Simulation summary

Mg2Si2P3Bi (C2) by r2SCAN meta-GGA -> electron band mass 0.31 m₀